First-principles data

Compound	Symmetry	Functional	Electronic DOS in a window of about ±0.2 eV centered on the Fermi energy [states/eV per atom]
W4NbC5	Amm2	r²SCAN	0.325